First-principles data

r²SCAN, with a whole hole run on Sr2O(CN2) [R-3m], element: C, hole: whole finished: first inflection of the C K edge with a whole hole = 287.5 eV, first peak of the C K edge with a whole hole = 287.9 eV, cross-section at the first peak of the C K edge with a whole hole = 12.593 Mb, tallest peak of the C K edge with a whole hole = 287.9 eV
r²SCAN+rVV10 run on (10-14)-oriented AgSb3 surface [R-3m] finished: work function = 4.27 eV
r2SCAN run on Li2ZnSe2 [P3m1] finished: Fröhlich coupling α of the electrons = 0.885, binding of the electrons' large polaron = 30.8 meV, mass of the electrons' large polaron = 0.199 mₑ, Fröhlich coupling α of the holes = 1.92, binding of the holes' large polaron = 67.1 meV, mean energy of the longitudinal polar phonons = 34 meV
HSEsol run on CdSnGeAsP [P1] finished: formation energy = -0.09 eV/atom
r2SCAN run on Nb5CuSn3 [P63/mcm] finished: formation energy = -0.17 eV/atom
r2SCAN run on SrLaTa2O3N3 [Cm], temperature: 300 finished: lattice thermal conductivity along c at 300 K by the Boltzmann equation in r2SCAN = 5.02 W/(m K)
r2SCAN run on Pb2OF2 [P42/nmc] finished: bulk modulus = 33 GPa
Boltzmann equation in r²SCAN+U run on AlCrO3 [C2/c] finished: share of the lattice thermal conductivity that is tunnelling between modes at 300 K by the Boltzmann equation in r2SCAN+U = 1.38 %, mean width of the phonons, as a share of their frequency, in r2SCAN+U at 300 K = 0.6 %
Boltzmann equation in the hybrid HSE06 run on BaNi2(AsO4)2 [R-3] finished: share of the lattice thermal conductivity that is tunnelling between modes at 300 K by the Boltzmann equation in HSE06 = 13.50 %, mean width of the phonons, as a share of their frequency, at 300 K by the Boltzmann equation in HSE06 = 3.09 %
the Boltzmann equation for a metal (r²SCAN, scaled by Ziman's formula, with PBEsol's spin-orbit correction) run on Au3Cd [Pm-3m] finished: phonon-limited resistivity at 77 K by Ziman's formula = 1.80 μΩ cm
r²SCAN+rVV10 run on (102)-oriented Ag3GeTe4 surface [I-42m] finished: work function = 5.09 eV
G0W0@r²SCAN run on Y4SiS3 [I4/mmm] finished: lifetime of electrons at 2 eV by G0W0 = 6.1 fs, inelastic mean free path of electrons at 2 eV by G0W0 = 3.6 nm, inelastic mean free path of electrons at 5 eV by G0W0 = 0.9 nm, lifetime of holes at 2 eV by G0W0 = 8.6 fs, inelastic mean free path of holes at 2 eV by G0W0 = 2.5 nm